compound, symmetry, system, functional, remark, dilation normal to the plane of the sheet [Å]
Ge (germanium), "Fd3̄m, No. 227", "decohesion at a (111) layer of tin atoms substituting for germanium, 1.79 Sn per nm² or 1 per 4 primitive cells of the plane, neutral cell, cut between atomic planes 2.46 Å apart, with Sn in the crystal before cleaving", r2SCAN, estimated from the stress that remains, 0.12